When RuIrSi4 [R-3m] (at 2.5 GPa) is calculated with PET-OMAD-S (machine-learned potential), the average volume per atom is 15 A^3/atom.

When Ga2AlP3 [Imm2] is calculated with DFT-PBE, the average volume per atom is 21 A^3/atom.

We ran PBEsol+U on BaCaZr2O6 [Fm-3m] and found that its electron band mass is 0.49 m₀.

When InTe [P6_3/mmc] is calculated with PBE+D3(BJ), the a-axis lattice constant is 4.315 Å, the c lattice constant is 17.58 Å, the ρ_calc is 5.681 g/cm3, the average distance from each atom to its closest neighbor is 2.824 Å, the minimum first-shell coordination distance d_min of Te is 2.859 Å and the longest Te–X distance (X = first-shell neighbor) is 2.859 Å. Experimentally, InTe (tetragonal, I4/mcm) has a density of 6.29 g/cm³.